Calculated properties

| Crystal | Functional | Remark | Result |
|---|---|---|---|
| doubly H-occupied O vacancy in amorphous indium gallium zinc oxide (In:Ga:Zn = 4:1:1) | HSE06 | a learned potential made the glass; not checked against measurements | σ(ΔE) over sites per H for vacancy filling from H2(g), q_empty = +2, q_filled = 0, E_F = E_CBM 0.33 eV |
| an O vacancy holding one H in amorphous In-Ga-Zn oxide (In:Ga:Zn = 10:1:1) | HSE06 (relaxed in HSE06) | a learned potential made the glass; not checked against measurements | σ(ΔE) over sites per H for vacancy filling from H2(g), q_empty = 0, q_filled = +1, E_F = E_CBM 0.34 eV; σ(ΔE) over sites per H for vacancy filling from H2(g), q_empty = +2, q_filled = +1, E_F = E_CBM 0.35 eV |
| single hydrogen atom at an oxygen vacancy site in amorphous In-Ga-Zn oxide, cation ratio In:Ga:Zn = 2:3:1 | HISS | a learned potential made the glass; not checked against measurements | σ(ΔE) over sites per H for vacancy filling from H2(g), q_empty = 0, q_filled = +1, E_F = E_CBM 0.46 eV; σ(ΔE) over sites per H for vacancy filling from H2(g), q_empty = +2, q_filled = +1, E_F = E_CBM 0.63 eV |
| single hydrogen atom at an oxygen vacancy site in amorphous In-Ga-Zn oxide, cation ratio In:Ga:Zn = 1:4:1 | HSE06 | a learned potential made the glass; not checked against measurements | σ(ΔE) over sites per H for vacancy filling from H2(g), q_empty = 0, q_filled = +1, E_F = E_CBM 0.38 eV; σ(ΔE) over sites per H for vacancy filling from H2(g), q_empty = +2, q_filled = +1, E_F = E_CBM 0.40 eV |
| an O vacancy holding one H in amorphous In-Ga-Zn oxide (In:Ga:Zn = 1:2:1) | HSE06 | a learned potential made the glass; not checked against measurements | σ(ΔE) over sites per H for vacancy filling from H2(g), q_empty = 0, q_filled = +1, E_F = E_CBM 0.33 eV; σ(ΔE) over sites per H for vacancy filling from H2(g), q_empty = +2, q_filled = +1, E_F = E_CBM 0.53 eV |
| V_O+2H complex in a-InZnO (In:Zn = 1:1) | HSE06 | a learned potential made the glass; not checked against measurements | σ(ΔE) over sites per H for vacancy filling from H2(g), q_empty = 0, q_filled = 0, E_F = E_CBM 0.15 eV; σ(ΔE) over sites per H for vacancy filling from H2(g), q_empty = +2, q_filled = 0, E_F = E_CBM 0.26 eV |
| O vacancy occupied by two H atoms in amorphous InGaZnO4 with a cooling rate of 3 K ps⁻¹ | HSE06 (relaxed in HSE06) | a learned potential made the glass; not checked against measurements | σ(ΔE) over sites per H for vacancy filling from H2(g), q_empty = 0, q_filled = 0, E_F = E_CBM 0.24 eV; σ(ΔE) over sites per H for vacancy filling from H2(g), q_empty = +2, q_filled = 0, E_F = E_CBM 0.41 eV |
| single hydrogen atom at an oxygen vacancy site in amorphous In-Ga-Zn oxide, cation ratio In:Ga:Zn = 1:1:4 | DD-PBE0 | a learned potential made the glass; not checked against measurements | σ(ΔE) over sites per H for vacancy filling from H2(g), q_empty = 0, q_filled = +1, E_F = E_CBM 0.22 eV; σ(ΔE) over sites per H for vacancy filling from H2(g), q_empty = +2, q_filled = +1, E_F = E_CBM 0.25 eV |
| an O vacancy holding one H in amorphous In-Ga-Zn oxide (In:Ga:Zn = 1:1:2) | HSE06 (relaxed in HSE06) | a learned potential made the glass; not checked against measurements | σ(ΔE) over sites per H for vacancy filling from H2(g), q_empty = 0, q_filled = +1, E_F = E_CBM 0.35 eV; σ(ΔE) over sites per H for vacancy filling from H2(g), q_empty = +2, q_filled = +1, E_F = E_CBM 0.48 eV |
| an O vacancy holding one H in amorphous In-Zn oxide (In:Zn = 1:3) | DD-PBE0 | a learned potential made the glass; not checked against measurements | σ(ΔE) over sites per H for vacancy filling from H2(g), q_empty = 0, q_filled = +1, E_F = E_CBM 0.29 eV; σ(ΔE) over sites per H for vacancy filling from H2(g), q_empty = +2, q_filled = +1, E_F = E_CBM 0.38 eV |
| an O vacancy holding two H in amorphous Ga2O3 | HISS | a learned potential made the glass; not checked against measurements | σ(ΔE) over sites per H for vacancy filling from H2(g), q_empty = 0, q_filled = 0, E_F = E_CBM 0.12 eV; σ(ΔE) over sites per H for vacancy filling from H2(g), q_empty = +2, q_filled = 0, E_F = E_CBM 0.39 eV |
| one H sitting in an O vacancy of amorphous In-Zn oxide having In:Zn = 1:5 | r2SCAN | a learned potential made the glass; not checked against measurements | σ(ΔE) over sites per H for vacancy filling from H2(g), q_empty = 0, q_filled = +1, E_F = E_CBM 0.27 eV; σ(ΔE) over sites per H for vacancy filling from H2(g), q_empty = +2, q_filled = +1, E_F = E_CBM 0.42 eV |
| doubly H-occupied O vacancy in amorphous indium gallium zinc oxide (In:Ga:Zn = 3:1:2) | HISS | a learned potential made the glass; not checked against measurements | σ(ΔE) over sites per H for vacancy filling from H2(g), q_empty = 0, q_filled = 0, E_F = E_CBM 0.32 eV; σ(ΔE) over sites per H for vacancy filling from H2(g), q_empty = +2, q_filled = 0, E_F = E_CBM 0.28 eV |
| V_O+2H complex in a-InZnO (In:Zn = 2:1) | DD-PBE0 | a learned potential made the glass; not checked against measurements | σ(ΔE) over sites per H for vacancy filling from H2(g), q_empty = 0, q_filled = 0, E_F = E_CBM 0.18 eV; σ(ΔE) over sites per H for vacancy filling from H2(g), q_empty = +2, q_filled = 0, E_F = E_CBM 0.54 eV |
| single hydrogen atom at an oxygen vacancy site in amorphous In-Sn-Zn oxide, cation ratio In:Sn:Zn = 3:1:2 | HISS | a learned potential made the glass; not checked against measurements | σ(ΔE) over sites per H for vacancy filling from H2(g), q_empty = 0, q_filled = +1, E_F = E_CBM 0.40 eV; σ(ΔE) over sites per H for vacancy filling from H2(g), q_empty = +2, q_filled = +1, E_F = E_CBM 0.37 eV |
| an O vacancy holding one H in amorphous In-Ga oxide (In:Ga = 1:2) | DD-PBE0 | a learned potential made the glass; not checked against measurements | σ(ΔE) over sites per H for vacancy filling from H2(g), q_empty = 0, q_filled = +1, E_F = E_CBM 0.36 eV; σ(ΔE) over sites per H for vacancy filling from H2(g), q_empty = +2, q_filled = +1, E_F = E_CBM 0.62 eV |
| an O vacancy holding one H in amorphous In-Ga-Zn oxide (In:Ga:Zn = 3:1:1) | HSE06 (relaxed in HSE06) | a learned potential made the glass; not checked against measurements | σ(ΔE) over sites per H for vacancy filling from H2(g), q_empty = 0, q_filled = +1, E_F = E_CBM 0.42 eV; σ(ΔE) over sites per H for vacancy filling from H2(g), q_empty = +2, q_filled = +1, E_F = E_CBM 0.43 eV |
| V_O+2H complex in a-GaZnO (Ga:Zn = 1:1) | r2SCAN | a learned potential made the glass; not checked against measurements | σ(ΔE) over sites per H for vacancy filling from H2(g), q_empty = 0, q_filled = 0, E_F = E_CBM 0.26 eV; σ(ΔE) over sites per H for vacancy filling from H2(g), q_empty = +2, q_filled = 0, E_F = E_CBM 0.28 eV |
| single hydrogen atom at an oxygen vacancy site in amorphous In-Ga-Zn oxide, cation ratio In:Ga:Zn = 2:1:3 | HSE06 | a learned potential made the glass; not checked against measurements | σ(ΔE) over sites per H for vacancy filling from H2(g), q_empty = 0, q_filled = +1, E_F = E_CBM 0.46 eV; σ(ΔE) over sites per H for vacancy filling from H2(g), q_empty = +2, q_filled = +1, E_F = E_CBM 0.44 eV |